First-principles data

1. AgHO₆V₂ [R3, #146]: GW (G0W0 from PBE) calculated direct band gap 2.045 eV